Compound & Symmetry & Case & Method & Result \\
\hline
hexagonal Ni$_{2}$W & P6/mmm, #191 & (10$\bar{1}$0) surface, slab thickness = 10.5 Å & r2SCAN & average DOS within approximately ±0.2 eV of the Fermi level 0.877 states/eV per atom \\
YZr5Zn6 & Immm & (001) surface, 14.1 Å film & HISS & average DOS within approximately ±0.2 eV of the Fermi level 0.481 states/eV per atom \\
Al$_{6}$Ni$_{3}$PtCo$_{2}$ & - & (100)-cut slab, film thickness ca. 12 Å, Miller indices {102} referred to the underlying tetragonal lattice & HSE06 & average DOS within approximately ±0.2 eV of the Fermi level 0.247 states/eV per atom; spin polarization around the Fermi energy -4.11 %; maximum local spin moment 1.645 μB \\
tetragonal RuTaZr & I4mm, #107 & - & rev-vdW-DF2 & average DOS within approximately ±0.2 eV of the Fermi level 0.416 states/eV per atom; mean Fermi velocity ⟨v$_{F}$⟩ 5.583 10⁵ m/s \\
GdAg2 & I4/mmm & - & r2SCAN & average DOS within approximately ±0.2 eV of the Fermi level 0.417 states/eV per atom; mean Fermi velocity ⟨v$_{F}$⟩ 5.550 10⁵ m/s; spin polarization around the Fermi energy 7.84 %; maximum local spin moment 7.159 μB \\
tetragonal Cu$_{4}$AuSc$_{5}$ & P4/mmm, #123 & (1 0 1) surface, slab thickness = 12.7 Å & LDA & average DOS within approximately ±0.2 eV of the Fermi level 0.848 states/eV per atom \\
RuRh4Al5 & P4/mmm & (110) surface, 8.4 Å film & optB88-vdW & average DOS within approximately ±0.2 eV of the Fermi level 0.542 states/eV per atom \\
orthorhombic PdLaMg$_{2}$ & Cmcm, #63 & - & r2SCAN+SOC & average DOS within approximately ±0.2 eV of the Fermi level 0.540 states/eV per atom \\